| Formula | Symmetry | System | Theory | Remark | E<sub>surf</sub> [J m-2] |
|---|---|---|---|---|---|
| MgZrNi2Bi2 | I-42d | (110) surface, 4.4 Å film | LDA | doubtful: it includes the strain energy of another functional's geometry | 1.26 |
| TiAu<sub>2</sub>Cu(110) surface | P4/mmm | t<sub>film</sub> = 8.4 Å | HSE06 | doubtful: it includes the strain energy of another functional's geometry | 1.35 |
| marcasite-type PtBi<sub>2</sub>(100) surface | - | t<sub>film</sub> = 11.2 Å | r2SCAN+SOC | doubtful: it includes the strain energy of another functional's geometry | 0.97 |
| LaIrGeN(100) surface | P4/nmm | t<sub>film</sub> = 8.1 Å | r²SCAN | - | 1.33 |
| HfPdAgIn(110) surface | F-43m | t<sub>film</sub> = 7.0 Å | HSE06 | doubtful: it includes the strain energy of another functional's geometry | 1.40 |
| PbCd<sub>2</sub>SeTe<sub>2</sub>(010) surface | Cm | t<sub>film</sub> = 6.8 Å | r²SCAN | - | 0.25 |
| LaSeCl(100) surface | Pnma | t<sub>film</sub> = 18.8 Å | HSE06 | - | 0.66 |
| MgNi6Ge6 | P6/mmm | (10-11) surface, 11.4 Å film | PET-OMat-S (machine-learned potential) | - | 0.97 |
| Mg<sub>2</sub>AuAg(110) surface | Fm-3m | t<sub>film</sub> = 9.2 Å | WC | doubtful: it includes the strain energy of another functional's geometry | 0.98 |
| BaCu<sub>2</sub>GaS<sub>4</sub>(100) surface | I-42m | t<sub>film</sub> = 6.3 Å | r2SCAN+D3(BJ)-ATM+SOC | doubtful: it includes the strain energy of another functional's geometry | 0.45 |
| Sn<sub>3</sub>BiTe<sub>4</sub>(10-10) surface | R-3m | t<sub>film</sub> = 5.3 Å | r²SCAN | - | 0.16 |
| Hg3S2Se | Cc | (010) surface, 19.0 Å film | Stillinger-Weber (force field) | - | 0.60 |
| BaCuO2 | P3121 | (10-10) surface, 6.5 Å film | r²SCAN | - | 0.70 |
| V<sub>3</sub>B<sub>3</sub>C(001) surface | Cmcm | t<sub>film</sub> = 4.4 Å | PBEsol | - | 3.89 |
| Hf<sub>2</sub>PdGe<sub>2</sub>(100) surface | P4/mbm | t<sub>film</sub> = 6.5 Å | optB88-vdW | doubtful: it includes the strain energy of another functional's geometry | 1.74 |
| ZrIrAs(10-10) surface | P-62m | t<sub>film</sub> = 17.0 Å | PET-MAD-S 1.6 (machine-learned potential) | - | 1.87 |